First-principles data

MoZr₂C₃ [P3m1] by PET-OMat-S (machine-learned potential) -> formation energy from the elements 0.0 eV per atom
Mg₂GeTe₄ [I4̄2m] by HSE -> lowest Γ-point phonon frequency excluding acoustic modes (imaginary reported as negative) 46.62 cm⁻¹
W₈Pd [I4/mmm] by optB88-vdW -> near-Fermi-level density of states (DOS, window half-width ≈ 0.2 eV) 0.839 states/eV per atom
ordered InP₀.₇₅Sb₀.₂₅ [P3m1] by HSE -> cell volume per atom 28 Å3/atom
PdAuMg [I4mm] by HSE -> theoretical electronic band gap 0.0 eV
ordered SrCaMgSbAs₀.₅P₀.₅ [Cm] by GGA-PBEsol -> polycrystalline P-wave velocity 4.386 km s⁻¹, polycrystalline shear wave velocity 2.586 km s⁻¹, Debye characteristic temperature from elastic data 281.8 K
Ti₅MoCo₄ [P4/mmm], +0.75% isotropic strain within the (110) plane by MACE-MPA-0 (machine-learned potential) -> lowest Γ-point phonon frequency excluding acoustic modes (imaginary reported as negative) 54.46 cm⁻¹
La₃Zn₃SiGe₂ [R32] by HSE -> near-Fermi-level density of states (DOS, window half-width ≈ 0.4 eV) 0.495 states/eV per atom, Voigt–Reuss–Hill shear modulus 60.79 GPa, Hill-averaged Young's modulus 144.1 GPa, maximum zone-centre vibrational frequency of the computational cell 320.8 cm⁻¹, mixing energy relative to LaZnSi and LaZnGe in the P6̄m2 structure -0.465 meV/atom, Poisson's ratio (Hill) 0.185
PtAlO₄ [Cmmm] by GGA-PBEsol -> polycrystalline P-wave velocity 6.820 km s⁻¹, polycrystalline shear wave velocity 3.651 km s⁻¹, Debye characteristic temperature from elastic data 565.4 K
Ga₃BNAs₃ [Pmm2] by r²SCAN -> formation energy from the elements -0.2 eV per atom
MgCd2Te3 [Cc] by r²SCAN (remark: without LO-TO splitting) -> highest optical phonon frequency at Γ 254 cm⁻¹
baddeleyite TiO₂, +3% isotropic strain within the (001) plane by PET-MAD-S 1.6 (machine-learned potential) (remark: doubtful; without LO-TO splitting) -> highest optical phonon frequency at Γ 787 cm⁻¹ [experiment: unstrained TiO2 (rutile, P42/mnm): highest zone-centre phonon = 826 cm⁻¹ (Raman-active B2g mode)]
CsRbNaP [P63mc] by vdW-DF3-opt2 -> cell volume per atom 35 Å3/atom
Zn₅Cu₄ [I4/mmm], same cell size and shape as Au₅Cu₄ by MACE-MPA-0 (machine-learned potential) -> lowest Γ-point phonon frequency excluding acoustic modes (imaginary reported as negative) 28.42 cm⁻¹
Cs₂CaCd₂Te₄ [C2/m] by r²SCAN -> harmonic mean of the directional hole effective masses 0.603 m_e
PdNi₂AgIn₂ [Cmmm] by GGA-PBEsol (remark: without LO-TO splitting) -> highest optical phonon frequency at Γ 243 cm⁻¹